Task: estimate the DFT (r2SCAN) result for a random alloy of ZnGexSi1−xP2 (x = 0.375) (I-42d, No. 122).
Answer: formation energy -0.36 eV/atom

Task: estimate the DFT (r2SCAN) result for Ru_i migration in zinc-blende BN (charge state +1, unpaired electrons: 1) (remark: this method missed its lab check).
Answer: migration barrier (in all three dimensions) 2.30 eV

Task: estimate the DFT (r2SCAN) result for a (100) slab of K2Ir(NH3)Cl5 (Pnma, No. 62) (top layer H, then NH2 (out of NH2Cl), Cl (out of NH2Cl) and IrCl2, from the bulk band edges).
Answer: ionization potential 4.64 eV

Q: What does r²SCAN+rVV10 give for a random alloy of SnxLa1−xTe (x = 0.5) (Fm-3m, No. 225) (remark: The cell didn't keep the structure that is given, since its atoms moved up to 2.1 Å from their sites and it was strained by 4%, so its values are those of a distorted form)?
A: The mixing energy is 21.0 meV/atom, the interaction parameter is 0.168 eV per shared site, the density is 6.05 g/cm³ and the volume above Vegard's law is 7.9 %.

Q: What does r²SCAN with HSE06 band edges give for interstitial Li in Ag3PS4 (Pmn21, No. 31) (in the growth limit that most favours this defect) (remark: further charges may be stable)?
A: The formation energy with Fermi level in mid gap is 1.01 eV.

Q: What does r²SCAN+rVV10 give for a (11-2) slab of AsTeSe (C2/m, No. 12) (top layer AsTeSe, then AsTeSe, from the bulk band edges)?
A: The electron affinity is 4.53 eV.

Q: What does r²SCAN+rVV10 give for a random alloy of AgxCu1−xInSe2 (x = 0.375) (I-42d, No. 122)?
A: The volume is 25.4 Å³/atom.

Q: What does DD-RSH-CAM give for Mg on the La site in La2SiO4Se (Pbcm, No. 57) (crystallographic site 4d, (x, y, z) = (0.38, 0.54, 0.25)) (remark: further charges may be stable)?
A: The transition level above valence band (+1/-1) is 1.17 eV and the transition level below conduction band (+1/-1) is 3.24 eV.

Task: estimate the DFT (r2SCAN) result for a (1-11) slab of CuRuF6 (P-1, No. 2) (top layer half a layer of F, then 2 F and CuRu).
Answer: moment within spheres of topmost atoms (Cu) 0.66 μB and moment within spheres of topmost atoms (Ru) 1.17 μB

Q: What does DFT (r2SCAN) give for a dilute Sb solute in Ti (P6/mmm) (remark: it replaces Ti)?
A: The heat of solution from its element is -1.22 eV, the heat of solution at saturation is 0.55 eV and the change of volume is 2.4 Å³ per solute atom.

Task: estimate the hybrid DFT (HSE06) result for interstitial Te in Y2TeSe2 (Immm, No. 71) (remark: further charges may be stable).
Answer: transition level above valence band (+4/0) 0.11 eV, transition level below conduction band (+4/0) 2.02 eV, transition level above valence band (0/-1) 1.95 eV, transition level below conduction band (0/-1) 0.19 eV, transition level above valence band (-1/-2) 2.12 eV and transition level below conduction band (-1/-2) 0.01 eV

Q: What does r²SCAN with HSE06 band edges give for Ni on Al's site in Ag2Al2TeS3 (C2) (remark: further charges may be stable)?
A: The emission width at 300 K (electron capture at charge 0) is 0.26 eV.

Q: What does DFT (r2SCAN) give for a (010) slab of BaMg2Ti2O7 (Imm2, No. 44) (top layer TiO2, then BaO, from the bulk band edges)?
A: The electron affinity is 3.73 eV.

Q: What does r²SCAN with HSE06 band edges give for interstitial H in BaMg3(CO3)4 (R32, No. 155)?
A: The transition level above valence band (+1/-1) is 3.59 eV and the transition level below conduction band (+1/-1) is 3.22 eV.

Task: estimate the DFT (r2SCAN) result for a (0001) slab of CaSiTeO6 (P312, No. 149) (top layer half a layer of Ca, then 3 O).
Answer: surface energy 1.15 J/m2

Q: What does r²SCAN+rVV10 with HSE06 band edges give for Zn on Hg's site in HgZn3Te4 (Pmn21) (in the growth that favours it most)?
A: The formation energy with Fermi level in mid gap is 0.05 eV.